First-principles data

Q: What does transition-state theory on r2SCAN+rVV10 give for tricarbonyl(trimethylenemethane)ruthenium adsorbed on a full inhibitor layer of pyridine (bound by pyridine → C5H4N* + ½ H2; 4.2 per nm²) on bare platinum(111) (surface cell area 1.67 nm²) (remark: not checked against measurements; with estimated vibrations)?
A: The log10 of the rate constant of molecular desorption in s⁻¹ (150 °C) is 12.8.

Task: estimate the transition-state theory on optB88-vdW//r2SCAN+rVV10 result for trihydrido(trimethylamine)aluminium adsorbed on a full inhibitor layer of aniline (bound by aniline → C6H6N* + ½ H2; 4.5 per nm²) on bare TiN(100) slab (surface cell area 1.78 nm²) (remark: not checked against measurements; its electronic state is in doubt; with estimated vibrations).
Answer: log10 of the rate constant of molecular desorption in s⁻¹ (150 °C) 12.4

Q: What does transition-state theory on rev-vdW-DF2//r2SCAN+rVV10 give for H2O adsorbed on a full inhibitor layer of butanoic acid (bound by nPrCOOH → C4H7O* + O* + ½ H2; 4.0 per nm²) on bare W(110) (1.48 nm² cell) (remark: r2SCAN+rVV10 missed its lab check on layers' densities and losses)?
A: The log10 of the rate constant of molecular desorption in s⁻¹ (150 °C) is 12.9.

Task: estimate the transition-state theory on optB88-vdW//r2SCAN+rVV10 result for MoO2Cl2 adsorbed on a full inhibitor layer of butanethiol (bound by BuSH + OH* → C4H9S* + H2O; 5.7 per nm²), less one molecule per cell, on native cobalt oxide, modelled as wurtzite CoO(0001) with 5.7 bridging OH/nm² (surface cell area 1.40 nm²) (remark: not checked against measurements; it binds more strongly between the inhibitors; rates may be too high at low temperature; this method nearly closes the oxide's gap; with estimated vibrations).
Answer: log10 of the rate constant of molecular desorption in s⁻¹ (250 °C) 11.3, log10 of the rate constant of molecular desorption in s⁻¹ (400 °C) 12.5 and log10 of the rate constant of molecular desorption in s⁻¹ (550 °C) 13.2

Q: What does transition-state theory on optB88-vdW//r2SCAN+rVV10 give for diethylzinc adsorbed on a full inhibitor layer of butanethiol (bound by BuSH → C4H9S* + ½ H2; 5.9 per nm²) on bare molybdenum(110) (surface cell area 1.54 nm²) (remark: not checked against measurements; with estimated vibrations)?
A: The log10 of the rate constant of molecular desorption in s⁻¹ (150 °C) is 12.1 and the log10 of the rate constant of molecular desorption in s⁻¹ (250 °C) is 13.0.

Task: estimate the transition-state theory on r2SCAN+rVV10 result for HfCl4 adsorbed on a full inhibitor layer of pivalic acid (bound by tBuCOOH + OH* → C5H9O2* + H2O; 3.3 per nm²) on a-HfO₂ slab with 6.7 surface OH per nm² (surface cell area 1.19 nm²) (remark: not checked against measurements; it binds more strongly between the inhibitors; one patch of a glass that a learned potential made; rates may be too high at low temperature; with estimated vibrations).
Answer: log10 of the rate constant of molecular desorption in s⁻¹ (150 °C) 12.4

Task: estimate the transition-state theory on r2SCAN+rVV10 result for (cyclopentadienyl)tris(dimethylamido)hafnium adsorbed on a full inhibitor layer of butyltrihydroxysilane (bound by Si(nBu)(OH)3 → SiC4H11O3* + ½ H2; 5.1 per nm²), less one molecule per cell, on bare ruthenium(0001) (surface cell area 1.57 nm²) (remark: not checked against measurements; the reference layer relaxed to a lower form; with estimated vibrations).
Answer: log10 of the rate constant of molecular desorption in s⁻¹ (150 °C) 11.7

Task: estimate the transition-state theory on optB88-vdW//r2SCAN+rVV10 result for bis(ethylcyclopentadienyl)ruthenium adsorbed on a full inhibitor layer of butyltrihydroxysilane (bound by Si(nBu)(OH)3 → SiC4H11O3* + ½ H2; 5.4 per nm²), less one molecule per cell, on bare copper(111) (surface cell area 1.48 nm²) (remark: not checked against measurements; the reference layer relaxed to a lower form; with estimated vibrations).
Answer: log10 of the rate constant of molecular desorption in s⁻¹ (150 °C) 10.4, log10 of the rate constant of molecular desorption in s⁻¹ (250 °C) 11.9 and log10 of the rate constant of molecular desorption in s⁻¹ (350 °C) 12.9

Task: estimate the transition-state theory on optB88-vdW//r2SCAN+rVV10 result for HfCl4 adsorbed on a full inhibitor layer of octylphosphonic acid (bound by OctPO3H2 + NH2* → PC8H18O3* + NH3; 4.3 per nm²) on a-Si₃N₄ surface bearing 4.3 NH₂ groups and 4.3 NH groups per nm² (surface cell area 1.16 nm²) (remark: not checked against measurements; one patch of a glass that a learned potential made; the slab has a lower form; with estimated vibrations).
Answer: log10 of the rate constant of molecular desorption in s⁻¹ (150 °C) 11.0, log10 of the rate constant of molecular desorption in s⁻¹ (250 °C) 12.1 and log10 of the rate constant of molecular desorption in s⁻¹ (350 °C) 12.8

Q: What does transition-state theory on HSE06-D3(BJ)//r2SCAN+rVV10 give for HfCl4 adsorbed on a full inhibitor layer of (dimethylamino)trimethylsilane (bound by SiMe3(NMe2) + H* → SiC3H9* + C2H7N; 2.8 per nm²) on OH-terminated wurtzite ZnO(0001) with a bridging hydroxyl density of 5.6 nm⁻² (surface cell area 1.44 nm²) (remark: not checked against measurements; it binds more strongly between the inhibitors; rates may be too high at low temperature; the polar slab has an unscreened field; with estimated vibrations)?
A: The log10 of the rate constant of molecular desorption in s⁻¹ (150 °C) is 12.7.

Task: estimate the transition-state theory on rev-vdW-DF2//r2SCAN+rVV10 result for dicobalt hexacarbonyl tert-butylacetylene adsorbed on methylated amorphous SiO2 (a model of SiOCH), with 2.8 Si-CH3 and 1.4 OH per nm² (1.45 nm² cell) (remark: not checked against measurements; one patch of a glass that a learned potential made; the slab may have a lower form).
Answer: log10 of the rate constant of molecular desorption in s⁻¹ (150 °C) 12.0

Task: estimate the transition-state theory on ωB97M-V//r2SCAN+rVV10 result for SiCl4 adsorbed on dimerized (100) face of Si₀.₅Ge₀.₅ (2×1 reconstruction, every dimer atom singly H-terminated) (surface cell area 1.22 nm²) (remark: not checked against measurements; one random arrangement of the alloy).
Answer: log10 of the rate constant of molecular desorption in s⁻¹ (150 °C) 11.8, log10 of the rate constant of molecular desorption in s⁻¹ (250 °C) 12.6 and log10 of the rate constant of molecular desorption in s⁻¹ (350 °C) 13.1

Task: estimate the transition-state theory on HSE06-D3(BJ)//r2SCAN+rVV10 result for H2O adsorbed on a full inhibitor layer of trimethoxy(propyl)silane (bound by Si(nPr)(OMe)3 + H* → SiC5H13O2* + CH4O; 2.0 per nm²) on amorphous WO₃ with an OH density of 4.1 nm⁻², as a model of native W oxide (surface cell area 1.46 nm²) (remark: r2SCAN+rVV10 missed its lab check on layers' densities and losses; one patch of a glass that a learned potential made).
Answer: log10 of the rate constant of molecular desorption in s⁻¹ (150 °C) 12.7

Q: What does transition-state theory on optB88-vdW//r2SCAN+rVV10 give for tetrakis(tert-butoxo)hafnium adsorbed on 4H-SiC(0001), with one H on each top Si atom (1.56 nm² cell) (remark: not checked against measurements; on the hexagonally stacked one of this polytype's two terraces)?
A: The log10 of the rate constant of molecular desorption in s⁻¹ (150 °C) is 8.4, the log10 of the rate constant of molecular desorption in s⁻¹ (250 °C) is 10.4, the log10 of the rate constant of molecular desorption in s⁻¹ (350 °C) is 11.8 and the log10 of the rate constant of molecular desorption in s⁻¹ (450 °C) is 12.7.

Q: What does transition-state theory on optB88-vdW//r2SCAN+rVV10 give for H2 adsorbed on Cu2O(100) with 5.6 bridging OH per nm² (a model of copper's native oxide), carrying the product of O-H* + RuCpEt(CO)2 → O-RuEt(CO)2* + CpH (surface cell area 1.43 nm²) (remark: not checked against measurements; the precursor's own reaction is doubtful)?
A: The log10 of the rate constant of molecular desorption in s⁻¹ (150 °C) is 12.8, the log10 of the rate constant of molecular desorption in s⁻¹ (250 °C) is 12.8, the log10 of the rate constant of molecular desorption in s⁻¹ (350 °C) is 12.8 and the log10 of the rate constant of molecular desorption in s⁻¹ (450 °C) is 12.7.

Q: What does transition-state theory on HSE06-D3(BJ)//r2SCAN+rVV10 give for tetrakis(dimethylamido)zirconium adsorbed on a full inhibitor layer of acetylacetone (enol) (bound by Hacac + OH* → C5H7O2* + H2O; 3.0 per nm²) on hydroxylated m-ZrO₂(-111) with 4.5 bridging OH/nm² (surface cell area 1.33 nm²) (remark: not checked against measurements; with estimated vibrations)?
A: The log10 of the rate constant of molecular desorption in s⁻¹ (150 °C) is 11.9.